compound, space group, functional, result
Bi(SO4)F, C2/m, r²SCAN shifted to the HSE06 gap, n(0) 1.77; high-frequency dielectric constant ε_∞ 3.14; refractive index at a wavelength of 589 nm 1.80; static electronic birefringence 0.033; birefringence Δn at 589 nm 0.039; reciprocal dispersive power 41
Y2SnSe4, C2/m, r²SCAN+rVV10 shifted to the HSE06 gap, n(0) 2.87; high-frequency dielectric constant ε_∞ 8.23; refractive index at a wavelength of 589 nm 3.41; static electronic birefringence 0.169; birefringence Δn at 589 nm 0.172; photon energy hν at the 1 per micron onset of direct absorption 1.87 eV
Ag8SnTe6, Pmn21, r²SCAN+rVV10 shifted to the HSE06 gap, n(0) 3.31; high-frequency dielectric constant ε_∞ 10.9; refractive index at a wavelength of 589 nm 4.13; static electronic birefringence 0.051; birefringence Δn at 589 nm 0.438; photon energy hν at the 1 per micron onset of direct absorption 1.26 eV
Cr2MoO8, Cmm2, r²SCAN+U+rVV10 shifted to the HSE06 gap, n(0) 2.38; high-frequency dielectric constant ε_∞ 5.68; refractive index at a wavelength of 589 nm 2.60; static electronic birefringence 0.221; birefringence Δn at 589 nm 0.350; photon energy hν at the 1 per micron onset of direct absorption 2.60 eV